Computed values

At the PBEsol ΔSCF on HSE06 geometries level, a Ga atom (bonded to 3 N at 1.95 to 2.00 Å; 1.9 Å from the defect's centre; 0.9 Å into the GaN from the interface at the Ga face (0001) of GaN) at an N vacancy (charge 0; spin moment 1 μB; 1.6 Å into the GaN from the interface at the Ga face (0001) of GaN) in a stack of Al0.25Ga0.75N grown pseudomorphically on GaN(0001) (remark: atoms' shifts narrowly missed their lab check; one small model of the interface; the alloy is an ordered stand-in) shows an initial-state part of the Ga 2p shift (relative to the mean line inside the GaN without the defect) of 0.39 eV and a final-state (screening) part of the Ga 2p shift (relative to the mean line inside the GaN without the defect) of -0.55 eV.